{"formula": "the reaction MoOCl3* → MoCl3* + O* on Mo(110) precovered with 23.2 B per nm²", "case": "1.12 nm² cell", "xc": "harmonic transition-state theory on r2SCAN+rVV10//rev-vdW-DF2", "remark": "the same calculation in rev-vdW-DF2 missed its lab check on clean surfaces' barriers; the barrier may be too high, as the path starts above the reactants' lowest state; may be too fast, as any rise to the separated fragments isn't counted", "log10 k_fwd (s⁻¹) at 200 °C": 1.1, "log10 k_fwd (s⁻¹) at 300 °C": 3.4, "log10 k_fwd (s⁻¹) at 400 °C": 5.0, "reactive sticking coefficient at 300 °C (log10)": 0.0}
{"formula": "(CH3)3CNH2(ads) → CH3C(CH2)(CH3)NH2(ads) + H(ads) on Ru(0001) at a CH3 precoverage of 5.9 nm⁻²", "case": "cell cross-section 1.02 nm^2", "xc": "rev-vdW-DF2", "r(C···H) of the scissile bond in the transition structure [angstrom]": 1.54, "rigid-slab imaginary frequency at the first-order saddle point, given as a positive number [cm^-1]": 993, "net atomic Bader charges summed over the adsorbate in the transition state [e]": -0.05, "ZPE(TS) − ZPE(reactant state) [eV]": -0.17}
{"formula": "the reaction HfH(cyclo[CCHCHCHCH])(NH)Cl* → HfH(cyclo[CCHCHCHCH])Cl* + NH* on Hf/N-terminated HfN(100)", "xc": "RPBE//rev-vdW-DF2", "transition-state energy relative to the adsorbed reactant [eV]": 1.38}
{"formula": "Hf0.5Zr0.5O2 on SiO2 (both amorphous)", "case": "O atom (bonded to 3 Zr at 2.02 to 2.12 Å; 2.8 Å from the defect's centre; 5.6 Å into the amorphous Hf0.5Zr0.5O2 from the interface) at interstitial H (charge -1; 3.0 Å into the amorphous Hf0.5Zr0.5O2 from the interface) in a stack", "xc": "HSE06 hybrid DFT", "remark": "one small model of the interface", "O IAO charge (ground state) [e]": -0.75}
{"formula": "tetragonal STO", "case": "hydrogen interstitial defect adjacent to an aluminum atom occupying a titanium lattice site, charge +1, spin 1/2, about C1 symmetry, nucleus: O with 2 Ti at 1.94 to 1.99 Å and 3 Sr at 2.63 to 2.85 Å, 5.25 Å from the atom with the most spin", "xc": "HSE06 hybrid DFT", "remark": "some of the distortion may be the host's own", "a_iso(¹⁷O) [MHz]": -3.99, "A_dip(¹⁷O) (A∥ = A_iso + 2A_dip) [MHz]": -3.79, "nuclear quadrupole coupling constant of ¹⁷O [MHz]": -1.31, "electric field gradient asymmetry parameter": 0.69, "Voronoi spin population of the atom [electrons]": 0.021, "s-orbital spin population in the atom's PAW sphere [electrons]": 0.001}
{"formula": "clean monoclinic WO3(001)", "case": "reaction WF6 → WF5* + F* (dissociative adsorption), periodic surface cell, 1.08 nm²", "xc": "RPBE//r2SCAN+rVV10", "remark": "not checked against measurements", "binding energy before reaction (negative if bound) [eV]": 0.33, "energy change on going from the separated reactants to the product [eV]": 0.79, "reaction energy relative to the separated reactants, product at the best site found [eV]": 0.88}
{"formula": "Nb on W's site beside O on Se's site in free-standing monolayer 2H-WSe2", "xc": "r2SCAN+rVV10", "remark": "such values missed their lab check", "transition level ε(0/1-) measured from the VBM [eV]": 0.47, "transition level ε(0/1-) measured down from the CBM [eV]": 1.23, "absolute (0/-1) transition level (vacuum level = 0) [eV]": -4.88}
{"formula": "hexagonal lanthana", "sg": "#164", "case": "germanium atom occupying a lanthanum lattice site, spin-polarized, total moment 1 μB at charge state 0 and 0 μB at charge state -1, not the lowest-energy structure but a metastable one at charge state -1", "xc": "HISS", "remark": "one charge is never the lowest (negative U); one vibration describes it poorly; such barriers missed their lab check, and real ones can be far lower", "classical barrier for electron capture at charge state 0 (configuration-coordinate diagram) [eV]": 0.06, "ΔEb for e⁻ capture (Marcus), initial charge state 0 [eV]": 0.04}
{"formula": "4H-SiC", "sg": "P63mc", "case": "Cl on C's site next to Ga on Si's site, 4H polytype, charge +1, spin 1/2, on the hexagonal site of C and the hexagonal site of Si, about Cs symmetry, nucleus: Cl with 3 Si at 2.22 to 2.47 Å and 1 Ga at 2.36 Å, part of the defect, 2.47 Å from the atom with the most spin", "xc": "HSE06 hybrid DFT", "Voronoi spin population of the atom [electrons]": 0.021, "s-orbital spin population in the atom's PAW sphere [electrons]": 0.007, "spin-up minus spin-down p occupation in the atom's PAW sphere [electrons]": 0.005, "d contribution to the site's PAW-sphere spin magnetisation [electrons]": 0.003}
{"formula": "rutile titania", "sg": "#136", "case": "gallium atom occupying a titanium lattice site, overall spin moment 2 μB when the defect charge is +1, 1 μB when it is 0", "xc": "HISS", "remark": "depends on the cell's size; the host also self-traps holes; such values missed their lab check", "E_opt (vertical), hole photoionization to the valence band from charge +1 [eV]": 2.39}
{"formula": "romarchite (stannous oxide)", "case": "hydrogen interstitial defect adjacent to a nitrogen atom occupying an oxygen lattice site, defect charge of 0", "xc": "r2SCAN meta-GGA", "remark": "such values missed their lab check", "initial-state O 1s BE shift vs. pristine bulk (one atom, 5.5 Å from defect center) [eV]": -0.10}
{"formula": "a-In-Ga-O (cation ratio In:Ga = 2:1)", "case": "O atom (bonded to 2 In and 1 Ga; 2.45 Å from the defect) at an O vacancy holding one H (charge +1; as H on metal; the missing O was bonded to 2 In and 2 Ga; nearest metals Ga at 2.0 Å, In at 2.0 Å, In at 2.2 Å, Ga at 2.5 Å and Ga at 3.7 Å)", "xc": "LAK on r2SCAN geometries", "remark": "such values missed their lab check; a learned potential made the glass", "¹⁷O quadrupole coupling C_Q (eQV_zz/h) [MHz]": 4.25}
{"formula": "reaction SiH3CH3* → CH3* + SiH3* on Si-terminated tetragonal MoSi2(112) precovered with 6.5 CH3 per nm²", "case": "cell cross-section 1.24 nm^2", "xc": "harmonic transition-state theory on optB88-vdW//rev-vdW-DF2", "remark": "the same calculation in rev-vdW-DF2 missed its lab check on clean surfaces' barriers; the surface itself rearranges; the layer rearranges into a higher form than its reference, and a lower one may exist; the layer has a lower arrangement that the search missed; the barrier may be far too high, as the path may not begin at the reactant's lowest pose; counts from the reactant's rearranged layer; the top may be too high, as its layer is in a higher form than the reactant's; may include a further rebuilding of the surface", "lg(k_rev/s⁻¹) at 300 °C, site-normalised, unit coverages": -7.5}
{"formula": "Y-doped SrZrO3 perovskite with 1 Y on Zr sites and 1 interstitial hydrogen per 8 f.u.", "case": "lowest-energy configuration found, zero stress, space group P1, pseudocubic axes a ≤ b ≤ c, single-domain response at 0 K and constant strain", "xc": "DFT (PBEsol)", "remark": "the same calculation in r2SCAN+rVV10 missed its lab check; the cell is polar, so this may be a frozen ferroelectric's response", "mean zero-frequency dielectric permittivity ε(0)": 36.7, "zero-frequency relative permittivity along a": 36.4, "static dielectric tensor component εbb": 35.0, "c-axis static κ": 38.7}
{"formula": "cubic zirconium mononitride", "sg": "#225", "case": "Cu randomly substituted for Zr, c = 12.0/100 per lattice site, or 24% relative to Zr sites only, static ions, directional average", "xc": "LDA + Kubo-Greenwood on PBEsol geometries", "remark": "the lattice partly rebuilt itself on relaxing; not fully relaxed", "residual (zero-temperature) resistivity [μΩ cm]": 224, "residual electrical resistivity normalized by defect concentration [μΩ cm per % of sites]": 19}
{"formula": "a-Ga-Zn-O (cation ratio Ga:Zn = 1:5)", "case": "O atom (bonded to 1 Ga and 3 Zn; 3.23 Å from the defect) at interstitial H (charge +1; as a hydroxyl; nearest metals Zn at 2.4 Å, Ga at 2.5 Å, Zn at 2.6 Å, Zn at 2.6 Å and Zn at 2.8 Å)", "xc": "LAK on r2SCAN geometries", "remark": "such values missed their lab check; a learned potential made the glass; includes a lasting rearrangement of the glass", "¹⁷O quadrupole coupling C_Q (eQV_zz/h) [MHz]": 2.23}
{"formula": "cyclo[CH(SiCl2)CHCHCHCH]* decomposition to (Cp)* and SiCl2* over Si-terminated HfSi(210) (indexed with b < c < a)", "xc": "r2SCAN+rVV10//rev-vdW-DF2", "remark": "the same calculation in rev-vdW-DF2 missed its lab check", "transition-state energy relative to the adsorbed reactant [eV]": 0.59}
{"formula": "monoclinic HfO2", "sg": "P21/c", "case": "C on O's site next to Sc on Hf's site, charge 0, at a 3-fold site of O, C1 symmetry", "xc": "RPBE at r2SCAN's lattice", "length of the defect's C-O bond [angstrom]": 1.397}
{"formula": "surface reaction Ir(CH2CHCH2)(CO)3_ads → Ir(CH2CHCH2)(CO)2_ads + CO_ads over Ir(100)", "xc": "optB88-vdW//rev-vdW-DF2", "remark": "this method puts whole depositions too far uphill", "ΔE_rxn (species adsorbed separately) [eV]": -0.43}
{"formula": "diamond cubic silicon", "case": "selenium substitutional adjacent to an antimony substitutional, charge 0, spin 1/2, about C3v symmetry, nucleus: Si with 3 Si at 2.33 to 2.34 Å and 1 Se at 2.42 Å, with the most spin, mean of 3 alike", "xc": "DD-PBE0 on HSE06 geometries", "remark": "probably depends on the cell's size", "Voronoi spin population of the atom [electrons]": 0.095}
{"formula": "gaseous TaCl5(PMe3)", "case": "name: pentachloro(trimethylphosphine)tantalum", "xc": "G0W0@ωB97X-D3(BJ)//ωB97X-D3(BJ)", "remark": "not checked against measurements", "binding energy of occupied level 13 counted down from the HOMO, degenerate levels counted once [eV]": 16.2, "binding energy of occupied level 14 counted down from the HOMO, degenerate levels counted once [eV]": 18.8, "binding energy of occupied level 15 counted down from the HOMO, degenerate levels counted once [eV]": 23.3, "binding energy of occupied level 16 counted down from the HOMO, degenerate levels counted once [eV]": 24.2, "binding energy of occupied level 17 counted down from the HOMO, degenerate levels counted once [eV]": 24.6, "binding energy of occupied level 18 counted down from the HOMO, degenerate levels counted once [eV]": 24.9}
{"formula": "elementary step WCl5* → WCl4* + Cl* on the Si termination of tetragonal WSi2(112) at 5.6 nm⁻² I precoverage", "case": "cell cross-section 1.24 nm^2", "xc": "r2SCAN+rVV10//rev-vdW-DF2", "remark": "the same calculation in rev-vdW-DF2 missed its lab check on clean surfaces' barriers; the layer has a lower arrangement that the search missed; the surface itself rearranges; the layer rearranges into a higher form than its reference, and a lower one may exist; may include a further rebuilding of the surface; any barrier to entering the layer is left out", "energy of the activated complex relative to the reactant in the gas phase [eV]": -0.45}
{"formula": "a-In–Ga–Zn–O with cation ratio In:Ga:Zn = 1:3:2", "case": "O atom (neighbours Ga at 1.90 Å (which has 4 O), Zn at 2.10 Å (4 O), In at 2.22 Å (5 O), In at 2.26 Å (6 O); 2.76 Å from the defect) at an O vacancy (charge +2; the missing O was bonded to 2 In, 1 Ga and 1 Zn; nearest metals Zn at 2.2 Å, In at 2.3 Å, In at 2.3 Å, Ga at 2.9 Å and Ga at 3.2 Å)", "xc": "r2SCAN with half a core hole", "remark": "such values missed their lab check; a learned potential made the glass", "shift in the O K-edge absorption threshold with respect to the same atom without the defect [eV]": -0.86, "shift in the center of gravity of the O K-edge absorption relative to the same atom without the defect [eV]": -0.23}
{"formula": "heavily doped InAs (F-43m) with 3.12% substitution of In by Sc ([Sc] = 5.6×10²⁰ cm⁻³)", "case": "r2SCAN+rVV10 cell dimensions of the dopant-free crystal, periodic dopants in the neutral charge state, local point group -43m", "xc": "r2SCAN meta-GGA", "remark": "not checked against measurements", "average Sc nearest-neighbor distance [angstrom]": 2.623, "magnitude of the Sc off-centring from the lattice site [angstrom]": 0.00, "average distance from the original host atom to its nearest neighbors before substitution [angstrom]": 2.634}